Task: estimate the r2SCAN result for Zn substituting for Cu (next to 2 Co, 6 Cu and 4 Ni) in CoCu$_{2}$Ni [P2/m] (25% Zn doping).
Answer: density of states within about 0.4 eV of the Fermi energy 0.588 states/eV per atom, spin polarisation in the vicinity of the Fermi level -50.44 %, net magnetic moment of the simulation cell (spin only) 4.619 Bohr magnetons and maximum spin magnetic moment on a single atom 2.018 Bohr magnetons

Q: What does PBEsol give for vanadium substituting for Co (6-fold site) in Co$_{7}$Ge$_{6}$Hf$_{4}$ [Im$\bar{3}$m] (7.14% V doping)?
A: The density of states within about 0.4 eV of the Fermi energy is 0.517 states/eV per atom.

Q: What does r2SCAN+SOC give for AuPd$_{2}$Se$_{3}$ [P$\bar{3}$m1]?
A: The density of states within about 0.4 eV of the Fermi energy is 0.335 states/eV per atom.

Q: What does r2SCAN give for Ta substituting for Pt (site 3 of 3) in tetragonal AlPt$_{3}$ [P4/mbm] (1 out of 24)?
A: The density of states within about 0.4 eV of the Fermi energy is 0.401 states/eV per atom.